Simulation summary

According to r2SCAN+rVV10, the band of the O-H stretch of hydrogen-bonded OH bonded to Si (the higher in wavenumber of 2 such; one mode per cell) at the reacting site before the step Ta-O-H* + HfCl4 → Ta-O-HfCl3* + HCl (earlier: TaCl5 binds at O-H and loses Cl as HCl, then H2O replaces the grafted group's Cl with OH, releasing HCl (four times)) on α-cristobalite SiO2(101) slab bearing 4.9 single silanols (≡Si-OH) per square nanometer of surface (cell area 1.6 nm²) (remark: such values missed their lab check in r2SCAN+rVV10; rough for a hydrogen-bonded group) has an anharmonicity-corrected wavenumber (Morse model) of 3410 cm-1.
At the r2SCAN+rVV10 level, the band of the O-H stretch of hydrogen-bonded OH bonded to two Al (the higher in wavenumber of 2 such; one mode per cell) on amorphous Al2O3 slab bearing 7.2 OH per square nanometer of surface (cell area 1.1 nm²) (remark: such values missed their lab check in r2SCAN+rVV10; one small patch, and a learned potential made the glass; rough for a hydrogen-bonded group) shows an anharmonicity-corrected wavenumber (Morse model) of 3360 cm-1.